Simulation summary

Calculations on Fe_i diffusion in hexagonal Zr (P6_3/mmc, #194) with optB86b-vdW on r2SCAN geometries (remark: the same calculation in r2SCAN missed its lab check) yield an E_saddle,max − E_sub of 0.20 eV.